DFT results

With DFT (PBEsol), we obtain for Hf substituting for Sn in CdSnS3 (space group R32) (1 in 6) (remark: doubtful) a mean density of states in a window of roughly ±0.4 eV centred on EF of 0.025 states/eV per atom. Calculations on hexagonal WAl₅ (space group P6₃22) with DFT (r2SCAN) yield a mean density of states in a window of roughly ±0.4 eV centred on EF of 0.160 states/eV per atom. With hybrid DFT (HSE06), we obtain for a 2D sheet of GeP an electron affinity of 3.69 eV. Calculations on a (001)-oriented c-Si surface (5.4 Å layer with hydrogen surface passivation) with DFT-LDA yield an ionisation energy of 5.42 eV.